| formula | case | method | remark | net Mo gain per ALD cycle at a substrate temperature of 100 °C [atoms/nm²] | net Mo gain per ALD cycle at a substrate temperature of 200 °C [atoms/nm²] | net Mo gain per ALD cycle at a substrate temperature of 300 °C [atoms/nm²] | net Mo gain per ALD cycle at a substrate temperature of 400 °C [atoms/nm²] |
|---|---|---|---|---|---|---|---|
| thermal ALD of Mo on Mo(110) from MoOCl4, then O2 | doses: 10 Pa for 2 s then 100 Pa for 10 s, with 5 s purges | a mean-field microkinetic model on RPBE//rev-vdW-DF2 (worse than guessing on published processes) | this model missed its lab check; saturation is unsure, as dense layers rebuild the surface; no growth of Mo, with solid Mo4O11 favoured; that may be false, as this functional puts deposition too far uphill | 0.00 | 0.00 | 0.00 | 0.00 |